Compound; Symmetry; Case; Method; Result
monoclinic ordered Sn0.25Ge0.75; Cm; -; PBEsol; average volume per atom 25.6 Å³/atom
LaOBiS2; -; freestanding sheet, +2% in-plane biaxial strain; HSE06@PBE; IP 5.69 eV
Ta2AsP; Imm2; +2.25% uniaxial strain along [100]; PBE; calculated band gap 0.00 eV
monoclinic CoPdNi2Si8; Cm; under biaxial strain of -0.8% in the (001) plane; PBEsol; "electronic density of states near the Fermi level (within about 0.4 eV) 0.221 states/eV per atom; energy relative to the unstrained structure 1.103 meV atom⁻¹; average of the two in-plane principal stresses (tension taken as positive) -1.509 GPa"